Computed values

WVS4 in Pmma, two-dimensional crystal, 1 layer | PET-MAD-S 1.6 (machine-learned potential) (remark: doubtful: it includes the strain energy of another functional's geometry) | enthalpy of formation -0.98 eV/atom
ordered Ga0.8Al0.2Sb in I-4 | HSE06 (remark: doubtful: it includes the strain energy of another functional's geometry) | enthalpy of formation -0.26 eV/atom
Ti3Fe3As2P in P-6 | mBEEF | enthalpy of formation -0.76 eV/atom
Rh6Mg4InGa in I4/mmm | PBEsol | enthalpy of formation -0.49 eV/atom
Ag3Cu4 in R3 | r2SCAN | enthalpy of formation 0.12 eV/atom
Sc5CuSe5S3 in Cm | PET-MAD-S 1.6 (machine-learned potential) | enthalpy of formation -1.83 eV/atom
ZnGa2S2Se2 in P1 | PET-OMat-S (machine-learned potential) | enthalpy of formation -0.68 eV/atom
LaScCo2GeSi in Imm2 | r2SCAN | enthalpy of formation -0.61 eV/atom
La4CoBiSb in Amm2 | r2SCAN | enthalpy of formation -0.77 eV/atom
ordered Mo0.5W1.5S3 in Pm | SevenNet-l3i5 (machine-learned potential) | enthalpy of formation -0.58 eV/atom
CdZnSe2 in R3m | SOGGA (remark: doubtful: it includes the strain energy of another functional's geometry) | enthalpy of formation -0.54 eV/atom
Ru4PdSi5 in P4/mmm | r2SCAN+SOC (remark: doubtful: it includes the strain energy of another functional's geometry) | enthalpy of formation -0.53 eV/atom
Mg4Au5Al in P4/mmm | r2SCAN+D3(BJ)-ATM (remark: doubtful: it includes the strain energy of another functional's geometry) | enthalpy of formation -0.56 eV/atom
Ru7Ni3 in P-6m2 | WC | enthalpy of formation 0.07 eV/atom
BaAuSn in P6_3/mmc | HSE06 (remark: doubtful: it includes the strain energy of another functional's geometry) | enthalpy of formation -0.70 eV/atom
Sc6PtSe2 in P-62m | HSE06 (remark: doubtful: it includes the strain energy of another functional's geometry) | enthalpy of formation -1.07 eV/atom
LaYAsSb in R3m | AM05 (remark: doubtful: it includes the strain energy of another functional's geometry) | enthalpy of formation -1.37 eV/atom
BaMgRu2O8 in I-4 | HSE06 (remark: doubtful: it includes the strain energy of another functional's geometry) | enthalpy of formation -1.36 eV/atom
Ti2NbSn in Cmcm | vdW-DF3-opt2 (remark: doubtful: it includes the strain energy of another functional's geometry) | enthalpy of formation -0.34 eV/atom
NbTi2SnS8 in C2, sheet, 1 layer | r2SCAN+D3(BJ) | enthalpy of formation -1.12 eV/atom
Ta2NbRu2Cu in P4mm | HSE06 (remark: doubtful: it includes the strain energy of another functional's geometry) | enthalpy of formation -0.25 eV/atom
Zr3S2Se3Te in Cm | r2SCAN+D3(BJ) | enthalpy of formation -1.58 eV/atom
Pb2TaRuO6 in R-3 | r2SCAN | enthalpy of formation -1.82 eV/atom
Sc8Te in P-62m | HSE06 (remark: doubtful: it includes the strain energy of another functional's geometry) | enthalpy of formation -0.35 eV/atom